First-principles data

[hybrid DFT (HSE06)] orthorhombic Ga4Al3N4P3 [Imm2], uniaxial [010] strain of +4.5%: theoretical minimum direct band gap = 0.781 eV
[PBEsol+SOC] Ni8AgAu [P2/m]: net spin moment = 0.48 μB per atom
[PET-OMat-S (machine-learned potential)] tetragonal Au2Pd4PtCu [I4/mmm]: E_form = -0.09 eV per atom
[SevenNet-0 (machine-learned potential)] rhombohedral Al2Ga3P4As [R3m]: volume = 21.3 Å³/atom